First-principles data

| formula | system | method | remark | result |
|---|---|---|---|---|
| amorphous InGaZnO4 with a low mass density of 5.24 g cm⁻³ | Ga atom (neighbours O at 1.85, 1.87, 1.96 and 2.11 Å; H at 1.61 Å; nearest metal Ga at 2.72 Å; 1.61 Å from the defect) at interstitial H (charge -1; as H on metal; nearest metals Ga at 1.6 Å, Ga at 1.8 Å, Ga at 2.6 Å, Zn at 2.7 Å and Zn at 3.4 Å) | r2SCAN ΔSCF | not checked against measurements; a learned potential made the glass; usually not the lowest form at this charge; without the cell's charged background, about 0.2 eV higher per unit of positive charge | Ga 2p core-level binding energy shift relative to the Ga average in the defect-free film -0.25 eV |
| C2H6 adsorbed on bare Si(100), with buckled dimers (p(2×2)) | coverage 0.85 per nm², intact | r2SCAN+rVV10 | - | Q_Bader(adsorbate), net -0.02 e; vacuum level shift upon adsorption -0.16 eV |
| hydroxylated (101) surface of α-cristobalite SiO2, 4.9 OH nm⁻², all single silanols | reaction O-H* + SiMe3Cl → O-SiMe3* + HCl (first ligand exchange), 1.63 nm² cell | ωB97M-V//r2SCAN+rVV10 | not checked against measurements | adsorption energy before reaction, E(adsorbed) − E(separated) -0.58 eV; reaction energy ΔE, separated reactants → separated products -0.29 eV; overall reaction energy at the best site found, separated reactants to separated products -0.36 eV; ΔE_rxn from the separated reactants to the adsorbed products, prior to desorption -0.54 eV; desorption energy of the gas-phase product 0.24 eV |
| amorphous multicomponent oxide with In, Ga and Zn cations in a mole ratio of 2:1:1 | O atom (bonded to 1 In and 2 Ga at 1.81 to 2.16 Å), defect-free, quenched sample 2 | HSE06 on r2SCAN geometries | such values missed their lab check; a learned potential made the glass | ¹⁷O C_Q -5.07 MHz |
| Ge-Ge scission by HF2⁻(aq) (Ge model cluster: GeHF2-GeH3) | 3 further explicit waters, etchant at 1 mol/L, an alternative to the lowest path found, associative path | r2SCAN-D4/SMD//B3LYP-D4 | this method missed its lab check; rough, as a constrained structure stands in for a saddle; ωB97M-V's barriers for Ge and SiGe are far above those from measured etch rates | overall free-energy barrier ΔG‡ (25 °C, largest climb from the reactants or any earlier minimum) 121.5 kJ/mol |
| amorphous multicomponent oxide with In, Ga and Zn cations in a mole ratio of 10:1:1 | In atom (with a share of the trapped electrons; neighbours O at 2.08, 2.09, 2.18 and 2.25 Å; nearest metal In at 3.03 Å; 5.25 Å from the defect) at interstitial H (charge -1; as a hydroxyl; nearest metals In at 2.6 Å, In at 2.6 Å, In at 2.8 Å, In at 2.9 Å and In at 3.0 Å) | LAK ΔSCF on r2SCAN geometries | not checked against measurements; a learned potential made the glass; it may ionize in a larger cell; metals trap two of the electrons, and in HSE06 such forms are almost never as stable as charge +1; includes a lasting rearrangement of the glass; without the cell's charged background, about 0.2 eV higher per unit of positive charge | In 3d core-level binding energy shift relative to the In average in the defect-free film -0.17 eV |
| solid Ga2(NHtBu)2Cl4 | molecular crystal, space group P21/c, 2 formula units per primitive cell | rev-vdW-DF2 | - | D_calc 1.768 g/cm³; length of the unique-axis lattice vector 11.758 Å; lowest optical phonon frequency at Γ 38 cm-1 |
| free pair of neutral lithium and nickel atoms | lowest electronic state found, relative to the separate atoms | scalar-relativistic Hartree-Fock | not checked against measurements | pair interaction energy at an interatomic distance of 0.07 Å 10362.0 eV; pair interaction energy at an interatomic distance of 0.1 Å 6081.2 eV; pair interaction energy at an interatomic distance of 0.125 Å 4257.0 eV; pair interaction energy at an interatomic distance of 0.15 Å 3120.4 eV; pair interaction energy at an interatomic distance of 0.2 Å 1805.4 eV; pair interaction energy at an interatomic distance of 0.25 Å 1108.9 eV |